vdW-DF predicts that LaRh3Si2 (P6/mmm) has a wavenumber of the lowest-lying optical phonon at the Brillouin zone centre (negative if imaginary) of 49.50 1/cm.
MACE-MPA-0 (machine-learned potential) predicts that tetragonal Sr2RuTaO6 (P4/mmm) has a wavenumber of the lowest-lying optical phonon at the Brillouin zone centre (negative if imaginary) of 65.92 1/cm.
rigid-ion Morse (force field) gives monoclinic MgZn3O4 (Cm) a wavenumber of the lowest-lying optical phonon at the Brillouin zone centre (negative if imaginary) of 116.5 1/cm.
MACE-MPA-0 (machine-learned potential) predicts that monoclinic ZrPtNi2Si4 (Pm) (remark: doubtful: it relaxed to a cell whose proportions differ from the given one's by over 8%) has a wavenumber of the lowest-lying optical phonon at the Brillouin zone centre (negative if imaginary) of 76.03 1/cm.